Q: What does RPBE//rev-vdW-DF2 give for Mo(111) with adsorbed MoCl4 (remark: the same calculation in rev-vdW-DF2 missed its lab check on binding energies; some starts fell apart, so it may be short-lived)?
A: The harmonic free energy of adsorption at 10 Pa (200 °C) is -2.37 eV, the harmonic free energy of adsorption at 10 Pa (300 °C) is -2.09 eV and the harmonic free energy of adsorption at 10 Pa (400 °C) is -1.80 eV.